Sr2Pd4CuGe3 (P-4m2), neutral Ge-on-Pd antisite (site 3 of 3), 30-atom cell, from the pure elements by PET-OMAD-S (machine-learned potential) → E_form 0.34 eV